Simulation summary

Formula	Symmetry	System	Method	Wavenumber of the lowest-lying optical phonon at the Brillouin zone centre (negative if imaginary) [cm^-1]
rhombohedral calcium nickel oxide (CaNi4O8)	R-3m	-0.5% strain applied along the [0001] axis	PET-OMat-S (machine-learned potential)	122.7